Calculated properties

[r2SCAN+rVV10] polar o-phase (Pca21) HfO2 (100) film with 6 layers of metal ions and vacuum on both sides, polar axis c, at -3% biaxial strain, bare (remark: not checked against measurements): bulk in-plane stress parallel to the 4.86 Å cell axis at the film's strain (negative if compressive) = -12.80 GPa, tension-positive in-plane stress of the strain-matched bulk at right angles to the 4.86 Å cell edge = -12.89 GPa, unsigned in-plane shear stress of the strain-matched bulk in the direction of the 4.86 Å cell edge = 0.02 GPa, tensile surface stress along the 4.86 Å in-plane lattice vector (compression negative) = 0.73 N/m, in-plane surface stress normal to the 4.86 Å lattice vector (positive = tensile) = 0.13 N/m, shear surface stress along the 4.86 Å cell edge (absolute value) = 5.23 N/m